Calculations on Au3InSn2 (P4mm) with rev-vdW-DF2 yield a density of states within about 0.2 eV of the Fermi level of 0.427 states/eV per atom. With PBEsol, we obtain for B4N3Sb (Amm2) (at the lattice parameters of B4N3As) a density of states within about 0.2 eV of the Fermi level of 0.088 states/eV per atom.